Simulation summary

| Crystal | Space group | System | Method | Remark | Result |
|---|---|---|---|---|---|
| amorphous In-Ga-Zn oxide (In:Ga:Zn = 2:3:1) | - | Ga atom (bonded to 4 O; 2.87 Å from the defect) at an O vacancy with one H 2.6 Å away (charge -1; as H on metal; the missing O was bonded to 3 In; the metals nearest to the vacant site are In at 1.5 Å, In at 2.0 Å, In at 2.3 Å, Ga at 3.1 Å and Zn at 3.2 Å) | LAK on r²SCAN geometries | such values missed their lab check; a learned potential made the glass; metals trap two of the electrons, and in HSE06 such forms are almost never as stable as charge +1 | ⁷¹Ga quadrupolar coupling constant C_Q -15.6 MHz |
| the reaction Co(tmeda)Cl2* → Co(tmeda)Cl* + Cl* on Co(0001) | - | tmeda: tetramethylethylenediamine | rev-vdW-DF2 | this method puts whole depositions too far uphill; a bond is so stretched that an adsorbate may be little more than its pieces; a pose with a barely broken bond is lower | reaction energy E_rxn, non-interacting separate adsorbates -0.07 eV |
| TaI₅ on TaSi₂(101̄2) with Si termination and an H precoverage of 13.8 per nm² | - | surface cell area 1.53 nm² | rev-vdW-DF2 | this method missed its lab check on clean surfaces | ΔE_ads (negative for stable adsorption) -1.29 eV |
| α-Al₂O₃ | - | carbon–silicon complex (CAl–SiAl), charge -1, spin 1/2, about C1 symmetry, nucleus: O with 3 Al at 1.76 to 1.84 Å, 2.29 Å from the atom with the most spin | r²SCAN on HSE06 geometries | in a test radical the isotropic part was over 25% off the all-electron value | ¹⁷O hyperfine coupling (A_xx + A_yy + A_zz)/3 -76.9 MHz; anisotropic ¹⁷O hyperfine coupling constant b (A∥ = a + 2b) -16.7 MHz |
| gas-phase formation of MoBr₃Cl and BBrCl₂ from MoBr₄ and BCl₃ via ligand exchange | - | - | ωB97X-D3(BJ) | - | molar reaction entropy Δ_rS at T = 298 K and p = 1 bar 24.4 J/(mol K); zero-point energy correction to the reaction enthalpy -0.4 kJ/mol |
| hexagonal La₂O₃ | P3̄m1 | carbon at the oxygen position (CO), net magnetization 0 μB (q = +4), 1 μB (q = +3), metastable geometry for q = +3 | HSE06 hybrid DFT | it has rearranged away from the named sites; one charge is never the lowest (negative U); an unsure charge correction | mass-weighted atomic displacement between the relaxed +4 and +3 charge states 3.54 amu^½ Å; largest shift in atomic position between the relaxed +4 and +3 charge states 0.16 Å |
| gaseous SiHFBr | - | name: bromofluorosilyl radical | G0W0@ωB97X-D3(BJ)//ωB97X-D3(BJ) | not checked against measurements | binding energy of occupied level 7 counted down from the HOMO, degenerate levels counted once 16.0 eV; binding energy of occupied level 8 counted down from the HOMO, degenerate levels counted once 16.4 eV; binding energy of occupied level 9 counted down from the HOMO, degenerate levels counted once 16.7 eV; binding energy of occupied level 10 counted down from the HOMO, degenerate levels counted once 18.9 eV; binding energy of occupied level 11 counted down from the HOMO, degenerate levels counted once 19.2 eV; binding energy of occupied level 12 counted down from the HOMO, degenerate levels counted once 24.8 eV |
| clean 4H-SiC (112̄0) | - | C atom (in CH3; bonded to 3 H, and to Si of the surface) of reacted SiMe3(NMe2) (split into C4H12NSi (on C and Si) and CH3 (on Si)), 0.93 nm⁻² coverage | HSE06 ΔSCF on r²SCAN+rVV10 geometries | not checked against measurements; other products may be lower | C 1s core-level shift relative to C bonded to 3 H and one Si in gas-phase SiMe3(NMe2) -0.90 eV |
| bare Mo(110) surface | - | C atom (bonded to 3 H and C, and to Mo of the surface) of intact adsorbed Ta(NtBu)(NEt2)3, 0.65 nm⁻² coverage | r²SCAN ΔSCF on r²SCAN+rVV10 geometries | not checked against measurements | core-level C 1s binding-energy shift (relative to C bonded to 3 H and C in gaseous Ta(NtBu)(NEt2)3, a mean over 6 such atoms, after adding the adsorbate-free surface's work function) -0.83 eV; initial-state part of the C 1s shift (relative to C bonded to 3 H and C in gaseous Ta(NtBu)(NEt2)3, a mean over 6 such atoms, after adding the adsorbate-free surface's work function) 1.96 eV; final-state (screening) part of the C 1s shift (relative to C bonded to 3 H and C in gaseous Ta(NtBu)(NEt2)3, a mean over 6 such atoms, after adding the adsorbate-free surface's work function) -2.79 eV |
| zinc-blende AlP | - | bromine at the phosphorus position (BrP) | r2SCAN meta-GGA | - | number of unpaired spins in charge state +2 0.0; number of unpaired spins in charge state +1 1; number of unpaired spins in charge state 0 0.0; μ_Br in the PAW sphere at defect charge state q = +1 0.01 μ_B |
| the reaction N2H4* → 2 NH2* on Rh(211) precovered with 1.7 (EtCp) per nm² | - | 1.78 nm² cell | r²SCAN+rVV10//rev-vdW-DF2 | the same calculation in rev-vdW-DF2 missed its lab check on clean surfaces' barriers; the slab's lower magnetic state isn't used; the clean surface's cell may differ in width | coverage-induced shift of the transition-state energy from its clean-surface value, both relative to the gas phase 0.27 eV |
| α-quartz SiO2 | P3221 | Zr on Si's site next to interstitial H, net spin 0 μB at charge +1 and 1 μB at charge 0 | HSE06 + one-dimensional multiphonon theory | one charge is never the lowest (negative U); from an extrapolated curve; near or past the s-wave limit, so it only shows fast capture; depends on where the coupling is taken; such values missed their lab check badly, and real capture can be far faster | direct multiphonon-emission cross section for conduction-band electron capture at 300 K, q = +1 4.2e-14 cm²; direct multiphonon-emission cross section for conduction-band electron capture at 150 K, q = +1 4.5e-14 cm²; direct multiphonon-emission cross section for conduction-band electron capture at 450 K, q = +1 4.8e-14 cm²; direct multiphonon rate coefficient for electron capture at T = 300 K into the defect with initial charge q = +1 7.1e-07 cm³/s; E_σ for electron capture near 300 K, initial charge state q = +1 0.01 eV |
| short-circuited RuAl(110)/Hf₀.₅Zr₀.₅O₂(001)/RuAl(110) capacitor with a ferroelectric Pca2_1 film | - | 8 cation planes thick, ordered alloy, CsCl-type RuAl strained to fit the film, abrupt single-domain model, polarization counted from cubic fluorite, with 1/2 O removed for each outermost cation at its top interface, polarized toward the top interface | r²SCAN+rVV10 | the same calculation in HSE06 missed its lab check | n-type SBH (polarization away from the interface) 1.67 eV; Schottky barrier for electrons Φ_Bn (P toward the contact) 1.63 eV; p-type Schottky barrier with polarisation pointing away from the interface 2.95 eV; Φ_p (P pointing toward the interface) 2.99 eV |
| reaction Ir(EtCp)(chd)* → Ir(cyclo[C(CHCH3)CHCHCHCH])(chd)* + H* on Ir(211) precovered with 7.7 CO per nm² | - | 1.82 nm² cell, chd: 1,3-cyclohexadiene | harmonic transition-state theory on r²SCAN+rVV10//rev-vdW-DF2 | the same calculation in rev-vdW-DF2 missed its lab check on clean surfaces' barriers; the barrier may be far too high, as the path may not begin at the reactant's lowest pose; may be too fast, as any rise to the separated fragments isn't counted | log10 of the reactive sticking probability at 300 °C, assuming no blocking by the layer 0.0 |
| the reaction CH4* → CH3* + H* on Si-terminated NbSi2(10-12) precovered with 15.6 Si per nm² | - | 1.53 nm² cell | r²SCAN+rVV10//rev-vdW-DF2 | the same calculation in rev-vdW-DF2 missed its lab check on clean surfaces' barriers; an adsorbed state may be short-lived; the layer has a lower arrangement that the search missed; the layer is metastable | E_a from the adsorbed reactant 1.94 eV |
| wurtzite ZnS with Mg on 16.7% of the cation sites | - | stress-free, one quasi-random Zn40Mg8S48 cell, lowest unconstrained path found for polarization reversal in 48 formula units | DFT-LDA | not checked against measurements | activation barrier for ferroelectric switching 80.2 meV per formula unit |
| the reaction CH3OH* → CH2OH* + H* on Al/Ru-terminated RuAl(110) | - | - | r²SCAN+rVV10//rev-vdW-DF2 | not checked against measurements; the slab's lower magnetic state isn't used | reaction energy E_rxn, non-interacting separate adsorbates -0.38 eV |
| amorphous Al2O3 on amorphous InGaZn4O7 | - | In atom (bonded to 6 O at 2.04 to 2.25 Å; 2.6 Å from the defect's centre; 2.0 Å into the amorphous InGaZn4O7 from the interface) at interstitial H (charge +1; 2.1 Å into the amorphous InGaZn4O7 from the interface) in a stack | HSE06 hybrid DFT | one small model of the interface | net charge on In from ground-state IAO population analysis 1.18 e |
| added carbon atom in amorphous TaC | - | mean across supercells, quantum tunneling not included | RPBE + harmonic transition-state theory on rescaled r²SCAN geometries and vibrations | not checked against measurements; the glass itself settled at a site, which makes this unsure; a cell of the glass isn't fully settled; the settled glass's own saddles weren't calculated, which makes the barrier unsure; a most stable site has a host atom moved to another place, and a lower one may have been missed; the chain of hops may not join up in DFT; exchange with the host's own atoms wasn't searched, and may be easier; for H in metallic glasses such barriers are mostly above the measured ones; a learned potential made the glass; may be off by several orders of magnitude | log10 of the diffusion coefficient in m²/s at 25 °C -57.0; log10 of the diffusion coefficient in m²/s at 100 °C -46.9; log10 of the diffusion coefficient in m²/s at 400 °C -29.1 |
| InP (F-43m) with Sn on 1.56% of the P sites (3.1×10²⁰ cm⁻³) | - | periodic array of neutral dopants, at the undoped r2SCAN+rVV10 lattice, no spin-orbit coupling | TASK on r²SCAN geometries | not checked against measurements; its carriers are neither clearly free nor bound; the valence band edge is ill-defined | computed ⟨E⟩ − E_v of the majority-spin impurity band in the bandgap 0.12 eV; computed onset of the in-gap majority-spin impurity band (VBM set to zero) -0.01 eV; computed E_top − E_VBM of the majority-spin in-gap impurity band 0.23 eV; occupation of the spin-up (majority) impurity band in the bandgap 97 %; fraction of the majority-spin in-gap impurity band localized on Sn 21 %; proportion of the impurity-induced majority-spin gap states on the tin atom's nearest neighbours 16 % |
| an O vacancy with added H and F near the interface of HfO2/SiO2 on Si0.75Ge0.25(001) strained to Si | - | 0.1 Å into the amorphous SiO2 from interface 1, the upper (001) face of Si0.75Ge0.25 against SiO2 | r2SCAN meta-GGA | one site in one model; not checked against measurements | passivation reaction energy (negative if exothermic) exchanging atoms with H₂ molecules and F₂ molecules at a Fermi level at mid-gap of Si₀.₇₅Ge₀.₂₅ -4.21 eV; passivation reaction energy (negative if exothermic) from HF (Fermi level at mid-gap of Si0.75Ge0.25) -1.40 eV |
| GeO₂/Ge(110) interface with a nearby oxygen vacancy | - | 0.3 Å into a-GeO₂ from interface 1, 2 Ge neighbors (E_F = E_VBM of Ge, μ set by O₂ molecules) | HISS | one site in one model; a charge may be bound only by the small cell; not checked against measurements | defect formation energy in charge state -2 5.41 eV |
| antipolar orthorhombic (Pbca) HfO2 with La on 12.5% of the cation sites and compensating vacancies on 3.12% of the O sites, with the dopants clustered on neighbouring sites | - | variable-cell relaxation to zero stress, Hf₂₈La₄O₆₂ supercell | r²SCAN+rVV10 | - | cell volume divided by the number of cation sites 34.35 Å3 |
| hexagonal Pd₂Si | P6̄2m | vacancy-assisted rhenium migration, substitutional on the Pd site, paired with V_Pd | optB86b-vdW on r²SCAN geometries | not checked against measurements; activation energies built on it missed their lab check | migration barrier E_m (∥ [001]) 1.53 eV; upper bound on the migration barrier for three-dimensional diffusion 1.84 eV; maximum saddle-point energy of the dopant-moving jumps, with the lowest dopant–vacancy pair as zero 1.53 eV |
| bixbyite In2O3 | Ia-3 | vacancy of In next to a vacancy of O, on the In site with 6 O neighbours at a mean 2.19 Å, net spin 2 μB at charge +3 and 1 μB at charge +2 | r2SCAN meta-GGA | the same atoms are lower as another defect; one charge would lose its carrier to a band; the host itself traps this carrier about as well; this method missed its lab check | charge-state transition level (2+/3+) referenced to the VBM -0.30 eV; charge-state transition level (2+/3+) under the CBM 1.96 eV |
| clean Cu₂O(111) surface | - | surface Cu atom (bonded to O, and to Cl of the adsorbate; 0.7 Å below the adsorbate-free surface's top heavy atom) beside reacted SiHCl3 (split into Cl2HSi (on Cu and O) and Cl (on Cu)), 0.81 nm⁻² coverage | r²SCAN ΔSCF on r²SCAN+rVV10 geometries | its lab check passed, but had no case like this; another termination may be more stable; the surface is metastable, as it has a lower form; includes a rearrangement of the slab; other products may be lower; less sure for a transition metal in a compound | XPS chemical shift of Cu 2p3/2 from the substrate component 0.32 eV; initial-state contribution to the Cu 2p3/2 core-level shift relative to the substrate peak 0.14 eV; Cu 2p3/2 final-state shift vs. the substrate line 0.18 eV |
| antimonselite (Sb₂Se₃) | - | lead at the antimony position (PbSb), Wyckoff position 4c, 6-fold coordinated by Se, mean distance 2.95 Å, elemental reservoirs | rev-vdW-DF2 with HSE06 band edges | not checked against measurements | energy of defect formation with the Fermi level at the gap centre -0.38 eV; stable charge state q at midgap E_F -1 e |
| amorphous ternary oxide containing indium and gallium in a mole ratio of 3 to 1 | - | In atom (bonded to 6 O; 3.09 Å from the defect) at interstitial H (charge -1; as H on metal; nearest metals In at 1.8 Å, In at 1.9 Å, In at 3.0 Å, In at 3.1 Å and In at 3.1 Å) | HSE06 on r²SCAN geometries | such values missed their lab check, which had only other elements; a learned potential made the glass; usually not the lowest form at this charge | nuclear quadrupole interaction constant C_Q(¹¹⁵In) 320 MHz |
| Ir_2 cluster on the clean NiSi(010) surface, Pnma setting with b as the shortest lattice parameter | - | putative global minimum, including any reaction with the surface | r²SCAN+rVV10 | may include a change of the surface itself; it reacts with the surface, and a lower structure may well be missing; the thin slab distorts; the surface is metastable, as it has a lower form | cluster charge by Bader (QTAIM) partitioning -3.34 e |
| beta-Si₃N₄ | - | silicon–silicon complex (SiN–SiN), charge +1, spin 1/2, on the N site with 3 Si at a mean 1.73 Å and the N site with 3 Si at a mean 1.73 Å, about C3 symmetry, nucleus: N with 3 Si at 1.71 to 1.72 Å, 3.14 Å from the atom with the most spin, mean of 3 alike | r²SCAN on HSE06 geometries | this charge is never the stable one; in a test radical the isotropic part was over 25% off the all-electron value | isotropic ¹⁴N hfcc -1.06 MHz; ¹⁴N anisotropic hyperfine constant b (A∥ = a + 2b) 0.27 MHz |
| AlF₃/α-AlF₃(011̄2) with one AlF₃ unit added | - | reaction Al* + F* + Hacnac(g) → Al(acnac)* + HF(g) (acnac = 4-iminopent-2-en-2-olate) at the added Al atom (originally bonded to 5 F), 1.92 nm² surface cell | RPBE//r²SCAN+rVV10 | not checked against measurements; a state may be metastable | ΔE of ligand uptake 0.30 eV |
| Mo/o-HfO₂/Mo stack in short circuit ((001)-oriented Pca2_1 film, (110)-oriented metal) | - | 8 cation planes thick, bcc Mo strained to fit the film, abrupt single-domain model, polarization counted from cubic fluorite, with 1/2 O removed for each outermost cation at its top interface, at the top electrode | PBEsol on r²SCAN+rVV10 geometries | the same calculation in r2SCAN+rVV10 missed its lab check; includes any change in the interface's bonding | ferroelectric modulation of the electron barrier height (polarisation away from minus towards the electrode) 0.61 eV |